## Pt4Ni4Ge3Sn5 in Pm
MACE-MPA-0 (machine-learned potential) results
formation energy: -0.39 eV per atom

## Ru3HgC in Pm-3m
PBE results
formation energy: 0.38 eV per atom

## B2NP in P3m1
r²SCAN results
formation energy: -0.32 eV per atom

## vacancy-ordered double perovskite Rb2WCl6 in Fm-3m
LAK results
remark: doubtful: it includes the strain energy of another functional's geometry
formation energy: -1.64 eV per atom
experimental value: formation enthalpy -1429 kJ/mol (single crystal, 298 K)

## RhCu3 in R-3m
PBE results
formation energy: 0.03 eV per atom

## TaCoCuAl in P4mm
r²SCAN results
remark: doubtful: it includes the strain energy of another functional's geometry
formation energy: -0.21 eV per atom

## YbSnWO6 in P4mm
r²SCAN results
remark: doubtful: it includes the strain energy of another functional's geometry
formation energy: -2.50 eV per atom

## Mo4S4SeTe3 in P3m1
rev-vdW-DF2 results
formation energy: -0.64 eV per atom

## Li2AgF6 in Cmmm
PBEsol results
formation energy: -1.75 eV per atom

## Ta3SbO10 in Pmm2
PBEsol results
formation energy: -2.50 eV per atom

## Zr7C3N4 in C2/m
MACE-MPA-0 (machine-learned potential) results
formation energy: -1.43 eV per atom

## PtPb4C4Sn in P3m1
AM05 results
remark: doubtful: it includes the strain energy of another functional's geometry
formation energy: 1.18 eV per atom

## Pd3Ni3GeSi2 in P-6
PBEsol results
formation energy: -0.64 eV per atom

## NaLaZr2O6 in Pmm2
RPBE results
remark: doubtful: it includes the strain energy of another functional's geometry
formation energy: -3.01 eV per atom

## Bi2Te3-type In2Te3 in R-3m
LDA results
remark: doubtful: it includes the strain energy of another functional's geometry
formation energy: -0.24 eV per atom
experimental value: In2Te3 (F-43m): formation enthalpy -47.4 kcal/mol (298 K, combustion calorimetry)

## Ba3La2Bi3 in P-4m2
PBE results
formation energy: -0.59 eV per atom

## ZnSnO3 in R32
LDA results
remark: doubtful: it includes the strain energy of another functional's geometry
formation energy: -1.87 eV per atom

## GeV2Te4 in I-4m2
PBE results
remark: doubtful: it includes the strain energy of another functional's geometry
formation energy: -0.15 eV per atom

## PbHgS2 in R3m
r2SCAN+D3(BJ) results
remark: doubtful
formation energy: -0.36 eV per atom

## InBP2 in P-6m2
r2SCAN+SOC results
remark: doubtful: it includes the strain energy of another functional's geometry
formation energy: 0.89 eV per atom

## GeSiO4 in P21
PBEsol results
formation energy: -2.28 eV per atom

## rock-salt SiC in Fm-3m
LDA results
formation energy: 0.39 eV per atom
experimental value: SiC (3C, F-43m): formation enthalpy -62.7 kJ/mol (298 K)

## PdSe in P42/m
PBEsol results
formation energy: -0.33 eV per atom

## Pb2NbZrO6 in P4/mmm
revTPSS results
remark: doubtful: it includes the strain energy of another functional's geometry
formation energy: -2.22 eV per atom